Compound, Case, Functional, Remark, BE(O 1s) relative to E_vac of the surface prior to adsorption (single-line experimental calibration) [eV], O 1s BE shift from the substrate signal [eV]
amorphous SiO2 with 4.1 OH groups/nm², "O atom (in C7H9O2Si; bonded to H and Si; accepting an H bond from O) of the adsorbed product of the step O-SiPh(OMe)2* + H2O → O-SiPh(OH)(OMe)* + MeOH (earlier: SiPh(OMe)3 binds at O-H and loses OMe as MeOH), coverage 0.69 per nm²", HSE06 ΔSCF on r2SCAN+rVV10 geometries, "its lab check passed, but had no case like this; one small patch, and a learned potential made the glass; the surface is metastable, as it has a lower form; the product may have lower forms", 539.07, 0.90